Calculated properties

rSCAN run on NbScSr₂O₆ (Pmm2) finished: formation energy = -3.40 eV per atom
r2SCAN+rVV10 run on CoNi (Fd-3m) (remark: doubtful: it includes the strain energy of another functional's geometry) finished: formation energy = 0.01 eV per atom
DFT (PBEsol) run on TiO₂ (titania) (P6₄22) finished: formation energy = -3.04 eV per atom [measured: TiO2 (phase not stated): formation enthalpy = -938.7 kJ/mol, or -3.243 eV/atom (298 K)]
DFT-LDA run on Mo₃HfN₄ (P4/mmm) (remark: doubtful: it includes the strain energy of another functional's geometry) finished: formation energy = -0.86 eV per atom
MS2 run on ordered MgGe₀.₅Sn₀.₅O₃ (Cc) (remark: doubtful: it includes the strain energy of another functional's geometry) finished: formation energy = -2.04 eV per atom
DFT (PBE) run on NbPbO₃ (Pm3̄m) finished: formation energy = -1.99 eV per atom
DFT-LDA run on CaCuV4O12 (P-1) (remark: doubtful: it includes the strain energy of another functional's geometry) finished: formation energy = -2.45 eV per atom
DFT (PBEsol) run on TiHfAl₄C₅ (R3m) finished: formation energy = -0.38 eV per atom